First-principles data

Task: estimate the DFT (PBEsol) result for NaNbS₂ (space group No. 194) (biaxial ε∥ = -3%, (101̄0) plane).
Answer: orientationally averaged effective hole mass (harmonic average) 0.607 m₀, energy difference ΔE with respect to the unstrained lattice 18.12 meV atom⁻¹ and average in-plane stress (tensile positive) -5.746 GPa

Task: estimate the DFT (PBE) result for FeCo₇ (space group No. 69) ((010)-plane biaxial strain: -3%, cell clamped out of plane) (remark: doubtful).
Answer: energy difference ΔE with respect to the unstrained lattice 31.69 meV atom⁻¹

Q: What does DFT (PBEsol) give for ordered Cd₀.₅Zn₀.₅S (space group No. 156)?
A: The relative energy E_rel (reference: R3m structure) is 0.89 meV atom⁻¹.

Task: estimate the SevenNet-0 (machine-learned potential) result for ScBN₂ (space group No. 166) (remark: without LO-TO splitting).
Answer: top zone-centre optical mode 946 1/cm